Calculated properties

We ran HSE06 hybrid DFT on La2PdZnSb2O2 (space group P-4m2) and found that its computed VBM–CBM gap is 0.00 eV.